crystal & case & measured & theory & calculated smallest direct gap [eV] \\
\hline
beta-NaFeO2-type ZnGeN2 & (100) slab, 5.4-Å-thick slab & bulk ZnGeN2 (orthorhombic, Pna21): band gap 3.3 eV & DFT-LDA & 1.585 \\